Simulation summary

compound	case	functional	remark	result
fluorinated bixbyite In2O3(111), with 10.1 F per nm²	recoil ejection of O from the surface, kick along the outward normal to the O atom, which has 3 O-In bonds to the surface and lies 1.27 Å below the highest atom, 1.78 nm² cell at 0 K	DFT-r2SCAN	not checked against measurements	neutral O removal energy at frozen geometry 6.49 eV
bare Cu2O(111)	recoil ejection of Cu from the surface, kick along the outward normal to the Cu atom, which has 1 Cu-O bond to the surface and lies 1.23 Å below the highest atom, 1.24 nm² cell at 0 K	DFT-r2SCAN	not checked against measurements	neutral Cu removal energy at frozen geometry 3.72 eV
reconstructed amorphous InGaZnO₄ with OH, plus 0.9 HCl per nm²	recoil ejection of InCl from the surface, kick along the outward normal to the group InCl as a whole, which has 5 In-O bonds to the surface and whose In lies 1.94 Å below the highest atom, 1.16 nm² cell at 0 K	r²SCAN+rVV10 on r²SCAN geometries	not checked against measurements; a learned potential made the glass	frozen-fragment dissociation energy for loss of neutral InCl 8.53 eV
clean Cu(111) surface after addition of 27.3 H/nm²	recoil ejection of Cu from the surface, kick along the outward normal to the Cu atom, which has 9 Cu-Cu and 4 Cu-H bonds to the surface and lies 0.98 Å below the highest atom, 0.66 nm² cell at 0 K	PBEsol on r²SCAN geometries	the same calculation in r2SCAN missed its lab check on differences between elements' cohesive energies	neutral Cu removal energy at frozen geometry 5.09 eV
pristine Si(100) in the p(2×2) buckled-dimer reconstruction after an uptake of 6.8 Br atoms nm⁻²	recoil ejection of SiBr from the surface, kick along the outward normal to the group SiBr as a whole, which has 3 Si-Si bonds to the surface and whose Si lies 2.10 Å below the highest atom, 1.18 nm² cell at 0 K	r²SCAN+rVV10 on r²SCAN geometries	the same calculation in r2SCAN missed its lab check on differences between elements' cohesive energies	frozen-fragment dissociation energy for loss of neutral SiBr 6.52 eV
α-cristobalite SiO2(101) with 4.9 single silanols per nm², then modified (OH replaced by Cl: 1.2 per nm²)	recoil ejection of Si from the surface, kick along the outward normal to the Si atom, which has 4 Si-O bonds to the surface and lies 2.77 Å below the highest atom, 1.63 nm² cell at 0 K	HSE06 on r²SCAN geometries	not checked against measurements	neutral Si removal energy at frozen geometry 21.50 eV
initially bare TiN(100), then modified (N replaced by 3 Cl: 2.8 per nm²)	recoil ejection of Cl from the surface, kick along the outward normal to the Cl atom, which has 3 Cl-Ti bonds to the surface and lies 1.02 Å below the highest atom, 0.71 nm² cell at 0 K	PBEsol on r²SCAN geometries	not checked against measurements	neutral Cl removal energy at frozen geometry 4.98 eV
initially bare W(110), then modified (added O: 21.2 per nm²)	recoil ejection of O from the surface, kick along the outward normal to the O atom, which has 1 O-W bond to the surface and is outermost, 0.85 nm² cell at 0 K	DFT-r2SCAN	this method missed its lab check on differences between elements' cohesive energies	neutral O removal energy at frozen geometry 7.96 eV
Ru(0001), with a quarter layer of O in hcp hollows (2×2)	recoil ejection of O from the surface, kick 50° from the outward normal at a random open azimuth to the O atom, which has 3 O-Ru bonds to the surface and is outermost, 1.01 nm² cell at 0 K	DFT-r2SCAN	this method missed its lab check on differences between elements' cohesive energies	neutral O removal energy at frozen geometry 5.98 eV
a-HfO₂, initially bare, after adding HCl at 10.0 nm⁻²	recoil ejection of HCl from the surface, kick along the outward normal to the group HCl as a whole, which has no covalent bonds to the surface and whose Cl lies 1.31 Å below the highest atom, 1.19 nm² cell at 0 K	RPBE on r²SCAN geometries	not checked against measurements; a learned potential made the glass	frozen-fragment dissociation energy for loss of neutral HCl 0.10 eV
clean Al(111) surface after addition of 4.8 Br/nm²	recoil ejection of AlBr2 from the surface, kick along the outward normal to the group AlBr2 as a whole, which has 1 Al-Al and 1 Al-Br bonds to the surface and whose Al lies 0.98 Å below the highest atom, 0.83 nm² cell at 0 K	RPBE on r²SCAN geometries	the same calculation in r2SCAN missed its lab check on differences between elements' cohesive energies	frozen-fragment dissociation energy for loss of neutral AlBr₂ 1.85 eV
freestanding monolayer h-BN	recoil ejection of N from the surface, kick along the outward normal to the N atom, which has 3 N-B bonds to the surface and is outermost, 4.06 nm² cell at 0 K	DFT-r2SCAN	not checked against measurements	neutral N removal energy at frozen geometry 13.19 eV
H-terminated Si₀.₅Ge₀.₅(100)-(2×1), one H per dimer atom, with added O at 0.8 nm⁻²	recoil ejection of SiO from the surface, kick along the outward normal to the group SiO as a whole with ligands that it shared with its neighbours, which has 3 Si-Ge and 1 O-Si bonds to the surface and whose Si lies 2.83 Å below the highest atom, 1.22 nm² cell at 0 K	r²SCAN+rVV10 on r²SCAN geometries	not checked against measurements	frozen-fragment dissociation energy for loss of neutral SiO 7.60 eV
4H-SiC(0001), with one OH on each top Si atom	recoil ejection of C from the surface, kick along the outward normal to the C atom, which has 4 C-Si bonds to the surface and lies 2.67 Å below the highest atom, 0.98 nm² cell at 0 K	r²SCAN+rVV10 on r²SCAN geometries	not checked against measurements	neutral C removal energy at frozen geometry 13.63 eV
clean Mo(110) surface after addition of 7.2 Br/nm²	recoil ejection of MoBr2 from the surface, kick along the outward normal to the group MoBr2 as a whole with ligands that it shared with its neighbours, which has 10 Mo-Mo and 4 Br-Mo bonds to the surface and whose Mo lies 2.08 Å below the highest atom, 0.84 nm² cell at 0 K	PBEsol on r²SCAN geometries	the same calculation in r2SCAN missed its lab check on differences between elements' cohesive energies	frozen-fragment dissociation energy for loss of neutral MoBr₂ 11.02 eV
rearranged form of bare β-Si3N4(0001)	recoil ejection of Si from the surface, kick 25° from the outward normal at a random open azimuth to the Si atom, which has 3 Si-N bonds to the surface and lies 0.66 Å below the highest atom, 1.50 nm² cell at 0 K	HSE06 on r²SCAN geometries	not checked against measurements	neutral Si removal energy at frozen geometry 13.29 eV